r2SCAN gives trigonal B3Ir3Ru2(10-10) (P3m1) a surface energy σ of 2.34 J m-2.

r2SCAN gives tetragonal B2Co2N3Y3 (I4/mmm) a volume of 11.9 Å3/atom.

LDA gives C_i in orthorhombic AsPd38Zn6 (Amm2) a binding energy for single-C insertion of 0.17 eV, a change in cell volume induced by one extra carbon atom of 6.7 Å³ and a change in total magnetization of the cell upon insertion of one C atom of 0.00 Bohr magnetons.

HSE06 gives hexagonal scandium oxyiodide (P63/m) a calculated smallest direct band-gap energy Eg,dir of 3.70 eV and a theoretical density of 3.63 g cm⁻³.

r2SCAN predicts that hexagonal N3Y2Zr(10-10) (P63/mmc) has a surface energy σ of 1.53 J m-2.

r2SCAN predicts that monoclinic K3Po2Sc3Se4 (C2/m) has a volume of 29.1 Å3/atom.

r2SCAN predicts that the (150) surface of NaAlO2 (Cm) (remark: may be polar) has a surface energy σ of 1.38 J m-2.

r2SCANh predicts that orthorhombic AsMg2N3 (Cmc21) has a formation energy per atom of -0.66 eV/atom.

r2SCAN gives trigonal Te48Zr25 (P-31m) a volume of 31.7 Å3/atom.

HSE06 predicts that Ba2MoO5 (Pna21) has a calculated band-gap energy of 4.17 eV.

r2SCAN gives tetragonal calcium pyroarsenate(100) (P41212) a surface energy σ of 0.87 J m-2.

the study of doping limits (r2SCAN+rVV10, against HSE06's band edges) predicts that monoclinic O7Sr5Tl4 (P21/m) has a lowest Fermi level attainable by p-type doping, referenced to the VBM of 0.66 eV, an n-type pinning energy below the CBM of 0.74 eV and a lower of the n-type and p-type doping limits of 0.66 eV.

r2SCAN gives triclinic Ge4Lu7O20Tl (P1) a formation energy per atom of -2.88 eV/atom.

HSE06 predicts that monoclinic AlO4ScZn (P2/m) has a calculated band-gap energy of 5.09 eV.

PBEsol predicts that Bi12MoO20 (I23) has a theoretical density of 8.95 g cm⁻³, an energy relative to the most stable decomposition products of 54 meV/atom and a N(EF) of 0.27 per eV per atom.

r2SCAN+rVV10 predicts that orthorhombic potassium cadmium trichloride (Pnma) has a total magnetic moment per atom of 0.00 Bohr magnetons per atom.